{"formula": "Cd4Zn3S7", "sg": "Imm2", "case": "As substituting for S (site 4 of 7), 1 in 14", "xc": "HSE06", "calculated largest energy gap near the Fermi level [eV]": 1.543, "calculated HOMO-LUMO gap [eV]": 0.000}
{"formula": "Cu2SnS3 (dicopper tin trisulfide)", "case": "(010)-oriented slab, slab thickness of about 11 Å, indexed in the ordered cell, S atoms nearest the surface replaced with O", "xc": "HSE06", "electron affinity [eV]": 4.8}
{"formula": "B6PAs3Sb2", "sg": "P3m1", "case": "V_{P}⁰ center, 48-atom simulation cell", "xc": "r2SCAN+D4", "remark": "doubtful: the cell, or its vacuum, may be too small for this result", "calculated largest energy gap near the Fermi level [eV]": 0.384, "calculated HOMO-LUMO gap [eV]": 0.384}
{"formula": "Ni3In4(0 0 1) surface", "sg": "C2/m", "case": "14.7 Å thick film", "xc": "BLYP", "remark": "doubtful: it includes the strain energy of another functional's geometry", "surface energy per unit area [J/m^2]": 0.6}
{"formula": "layered LiRhO2", "sg": "R-3m", "case": "Rh_{Li}⁰ center, 28-atom simulation cell", "xc": "Hartree-Fock", "net magnetic moment of the simulation cell (spin only) [μB]": 2, "max. atomic spin moment ms [μB]": 1.722}
{"formula": "ZrSn2S5Se", "sg": "Cm", "case": "2D sheet, 2 monolayers", "xc": "rVV10", "ionization potential (IP) [eV]": 6.2}
{"formula": "Hf6PtTe2(10-10) surface", "sg": "P-62m", "case": "19.8 Å thick film", "xc": "PBEsol", "surface energy per unit area [J/m^2]": 1.4}
{"formula": "Mg2Zn2Se3Te", "sg": "Cm", "case": "V_{Mg}⁰ center (site 1 of 2), 32 atoms per supercell, pure elements as reference", "xc": "r2SCAN", "formation energy [eV]": 4.8}
{"formula": "LaZn3Ge", "sg": "Fmm2", "xc": "PBEsol", "elastic Debye temperature θD [K]": 341.2}
{"formula": "MgAuF5", "sg": "P-1", "case": "In_{Mg} center, site fraction 1/4", "xc": "r2SCAN", "net magnetic moment of the simulation cell (spin only) [μB]": 1, "max. atomic spin moment ms [μB]": 0.588}
{"formula": "Pt7Cu", "sg": "Fm-3m", "case": "Mg_{Pt} center (next to 2 Cu and 10 Pt), site fraction 1/28", "xc": "r2SCAN", "ΔE_sub [eV]": -2.0}
{"formula": "Cd3HgSe4(1 1 0) surface", "sg": "Pmc21", "case": "11.3 Å thick film", "xc": "r2SCAN", "electron affinity [eV]": 4.5}